DFT results

According to DFT (r2SCAN), Sc₃As₂Se (space group No. 71) has a density of 4.92 g/cm³, an energy above competing phases of -3 meV/atom and a states at Fermi level of 0.30 per eV per atom.
At the vdW-DF-cx level, AgHg₂GaS₄ (space group No. 121) shows a density of 6.27 g/cm³ and an energy above competing phases of 22 meV/atom.
At the r2SCAN+U+rVV10 level, Co₄Ta₂O₉ (space group No. 165) shows a density of 7.57 g/cm³ and an energy above competing phases of 4 meV/atom.
At the DFT (r2SCAN) level, AlSiTe (space group No. 166) shows a density of 3.61 g/cm³, an energy above competing phases of 1 meV/atom and a cohesive energy of 3.82 eV/atom.